First-principles data

crystal, case, method, remark, result
fluorinated hexagonal wurtzite (P6_3mc) ZnO(10-10) with 11.9 F/nm², "ligand transfer F* + CF3COOH → CF3COO* + HF, which hands CF3COO to a top Zn atom (originally bonded to 4 F and 1 O), 1.34 nm² surface cell", r²SCAN+rVV10, "this method missed its lab check on barriers; a lower path may exist; the barrier may be largely the molecule's release from another site; the saddle may be that of another motion; the surface is metastable, as it has a lower form", activation barrier (from the adsorbed state) 0.63 eV; transition-state energy (relative to the separated reactants) -0.46 eV; reverse barrier (from the adsorbed products) 0.19 eV
(101) surface of α-cristobalite SiO2 with 4.9 Q³ silanols per nm², "reaction La-O-H* + SiH(NMe2)3 → La-O-SiH(NMe2)2* + HNMe2 (next cycle's ligand exchange; following O-H* + LaCp3 → O-La(C5H5)2* + CpH and then O-La(C5H5)2* + H2O → O-La(C5H5)(OH)* + CpH and then O-La(C5H5)(OH)* + H2O → O-La(OH)2* + CpH; the grafted La is bonded to two O and two OH of the surface), 1.63 nm² supercell", rev-vdW-DF2//r²SCAN+rVV10, r2SCAN+rVV10 missed its lab check on barriers; a higher saddle may lie on the way; the reference surface relaxed to a lower form; the starting fragment isn't quite the equation's, activation barrier (from the adsorbed state) 0.51 eV; transition-state energy (relative to the separated reactants) -0.83 eV
β-Si3N4(0001) surface with 6.0 Si-H and 6.0 NH groups per nm², "etch step (*N)2(*NH)SiH + H2O(g) → (*N)(*NH)SiH(OH) + *NH (H2O breaking the Si-N back bond (to *N)), 1.50 nm² surface cell", HSE06-D3(BJ)//r²SCAN+rVV10, r2SCAN+rVV10 missed its lab check on barriers, activation barrier (from the adsorbed state) 1.49 eV; transition-state energy (relative to the separated reactants) 1.11 eV; reverse barrier 0.48 eV; overall barrier (largest rise from any state to a later one) 1.49 eV
clean Ni(111), "reaction H2O → OH* + H* (dissociative adsorption), 0.83 nm² surface cell", RPBE//r²SCAN+rVV10, r2SCAN+rVV10 missed its lab check on barriers, activation barrier (from the adsorbed state) 1.02 eV; transition-state energy (relative to the separated reactants) 1.00 eV; reverse barrier 1.06 eV
"GaSb (110) surface, otherwise clean", "reaction H* + H* → H2(g) (recombinative desorption) at two top atoms that face each other across a trough (Ga-H and Sb-H), 1.58 nm² surface cell", ωB97M-V//r²SCAN+rVV10, r2SCAN+rVV10 missed its lab check on barriers, activation barrier 1.04 eV; reverse barrier (from the adsorbed products) 1.47 eV
ZnF2(110), "ligand transfer F* + CCl4 → Cl* + CFCl3, which hands Cl to a top Zn atom (originally bonded to 5 F), 1.65 nm² surface cell", rev-vdW-DF2//r²SCAN+rVV10, r2SCAN+rVV10 missed its lab check on barriers; the saddle may be that of another motion, "activation barrier (from the adsorbed state) 0.92 eV; transition-state energy (relative to the separated reactants) 0.35 eV; reverse barrier (from the adsorbed products) 1.37 eV; overall barrier (largest rise from any state to a later one, desorption included) 0.92 eV"
chlorine-covered germanium (001) 2×1 surface, "reaction P(SiH3)3(g) + Cl* → P(SiH3)2* + SiH3Cl(g) (exchange with a surface group; the two bonds swap partners) at a surface Ge atom, 2.56 nm² surface cell", RPBE//r²SCAN+rVV10, not checked against measurements, activation barrier (from the adsorbed state) 1.64 eV; transition-state energy (relative to the separated reactants) 2.40 eV; reverse barrier (from the adsorbed products) 0.64 eV
otherwise clean Ge(001)-(2×1) surface, "reaction F* + H* → HF(g) (recombinative desorption) at the two atoms of one dimer (Ge-F and Sn-H), 2.56 nm² surface cell", HSE06-D3(BJ)//r²SCAN+rVV10, r2SCAN+rVV10 missed its lab check on barriers, activation barrier 1.70 eV; reverse barrier (from the adsorbed products) 0.86 eV